[hybrid DFT (HSE06)] Ba2RuAuN [P4/mmm]: calculated electronic band gap Eg with SOC included = 0.00 eV
[hybrid DFT (HSE06)] CuPdIrS4 [Imma]: calculated electronic band gap Eg with SOC included = 0.00 eV
[DFT (r2SCAN)] Au3Sn3Sb [P21/m, #11]: calculated electronic band gap Eg with SOC included = 0.00 eV
[DFT (r2SCAN)] Ca3PtN [Pnma, #62]: calculated electronic band gap Eg with SOC included = 0.00 eV